DFT results

Calculations on the K_{Sr} defect (next to 4 Ag and 3 Ga) in GaAgSr₂ in Amm2, orthorhombic (on 1 of 12 sublattice sites) with GGA-PBEsol yield an average DOS within approximately ±0.4 eV of the Fermi level of 0.768 states/eV per atom. Calculations on the Cd_{In} defect (5-fold site) in In₂Au₂Ca in P1̄, triclinic (on 1 of 12 sublattice sites) with HSE yield an average DOS within approximately ±0.4 eV of the Fermi level of 0.236 states/eV per atom. With r2SCAN+SOC, we obtain for Pd₁₁SiIn₄ in Cm, monoclinic (small pair separation) an average DOS within approximately ±0.4 eV of the Fermi level of 0.351 states/eV per atom. Calculations on Ga₂Au₅Ca in Immm, orthorhombic with HSE yield an average DOS within approximately ±0.4 eV of the Fermi level of 0.329 states/eV per atom. With GGA-PBEsol, we obtain for the La_{Nb} defect (7-fold site) in Nb₅Se₄ in I4/m, tetragonal (on 1 of 15 sublattice sites) an average DOS within approximately ±0.4 eV of the Fermi level of 0.541 states/eV per atom. Calculations on TaZr₃Si₂ in Fmm2, orthorhombic with r2SCAN+D3(BJ)-ATM yield an average DOS within approximately ±0.4 eV of the Fermi level of 0.421 states/eV per atom. Calculations on Ta4AlC3 in P63/mmc with r²SCAN yield an average DOS within approximately ±0.4 eV of the Fermi level of 0.306 states/eV per atom. With HSE, we obtain for the W_{Ti} defect in TaNb₂TiC₄ in P4/mmm, tetragonal (25% W doping) an average DOS within approximately ±0.4 eV of the Fermi level of 0.285 states/eV per atom. Calculations on a neutral Ge vacancy in PdAl6Ge2 in P31m (27-atom cell) with GGA-PBEsol yield an average DOS within approximately ±0.4 eV of the Fermi level of 0.294 states/eV per atom. Calculations on CoMnSi₂ in P4/mmm, tetragonal with SOGGA yield an average DOS within approximately ±0.4 eV of the Fermi level of 0.384 states/eV per atom. Calculations on a neutral As vacancy (next to 3 Ir and 6 Zr) in ZrIrAs in P31m (27-atom cell) with HSE yield an average DOS within approximately ±0.4 eV of the Fermi level of 0.404 states/eV per atom. Calculations on Ni6CuAgAl4 in I4/mmm with DFT-LDA yield an average DOS within approximately ±0.4 eV of the Fermi level of 0.466 states/eV per atom and a mixing enthalpy with respect to P4/mmm Ni₃CuAl₂ and P4/mmm Ni₃AgAl₂ of 20.03 meV/atom. With AM05, we obtain for the Mn_{Mg} defect (next to 5 Au, 3 In and 6 Mg) in InAu₃Mg₄ in R3̄m, rhombohedral (6.25% Mn doping) an average DOS within approximately ±0.4 eV of the Fermi level of 0.308 states/eV per atom, a spin polarization near the Fermi level of -12.17 %, a net spin magnetic moment per cell of 3.668 μ_B and a maximum local spin moment of 3.822 μ_B. With DFT-LDA, we obtain for Zn₆NiMn in P4/mmm, tetragonal an average DOS within approximately ±0.4 eV of the Fermi level of 0.413 states/eV per atom, a spin polarization near the Fermi level of -13.93 % and a maximum local spin moment of 2.917 μ_B. With r2SCAN+SOC, we obtain for the Zn_{Nb} defect in anti-NiAs-type NbN (on 1 of 18 sublattice sites) an average DOS within approximately ±0.4 eV of the Fermi level of 0.251 states/eV per atom. Calculations on the P_{N} defect (site 3 of 4) in W₄NbCN₄ in P3m1, trigonal (25% P doping) with HISS yield an average DOS within approximately ±0.4 eV of the Fermi level of 0.355 states/eV per atom. With BLYP, we obtain for Cu₂AgCo₃ in Pm, monoclinic an average DOS within approximately ±0.4 eV of the Fermi level of 0.982 states/eV per atom, a spin polarization near the Fermi level of -69.54 % and a maximum local spin moment of 1.651 μ_B. Calculations on Rh₄Y₂MgP₃ in C222, orthorhombic with HSE yield an average DOS within approximately ±0.4 eV of the Fermi level of 0.292 states/eV per atom. With r2SCAN+rVV10, we obtain for Co2WSi2 in Fmmm an average DOS within approximately ±0.4 eV of the Fermi level of 0.647 states/eV per atom. With AM05, we obtain for ZnV₄C₂S in P6̄m2, hexagonal an average DOS within approximately ±0.4 eV of the Fermi level of 0.619 states/eV per atom. With r²SCAN, we obtain for Al₃Cu₂PdZr₂Sc in Amm2, orthorhombic an average DOS within approximately ±0.4 eV of the Fermi level of 0.600 states/eV per atom. With HSE, we obtain for a neutral Co vacancy in TiCoAl2 in P4/mmm (32-atom cell) an average DOS within approximately ±0.4 eV of the Fermi level of 0.419 states/eV per atom. Calculations on the Ti_{Zr}⁰ defect (site 1 of 3) in TiZr₅N₆ in P3̄m1, trigonal (36 atoms/cell) with DFT-LDA yield an average DOS within approximately ±0.4 eV of the Fermi level of 0.357 states/eV per atom. With TM, we obtain for the As_{Ge} defect (9-fold site) in Ca₅Ge₃ in I4/mcm, tetragonal (on 1 of 12 sublattice sites) an average DOS within approximately ±0.4 eV of the Fermi level of 0.376 states/eV per atom.